When Co on Ti's site in β-Al2TiO5 in Cmcm (in the growth that favours it most) is calculated with r2SCAN with HSE06 band edges, the formation energy ΔE$_{f}$ with the Fermi level at the center of the bandgap is 1.16 eV.

When the Ho$_{\mathrm{Ba}}$ defect in orthorhombic Ba$_{4}$Ti$_{3}$O$_{10}$ in Fmm2, #42 (8c site (0, 0.07, 0), most favorable growth conditions for this defect) is calculated with r2SCAN with HSE06 band edges (remark: further charges may be stable), the formation energy ΔE$_{f}$ with the Fermi level at the center of the bandgap is -0.69 eV.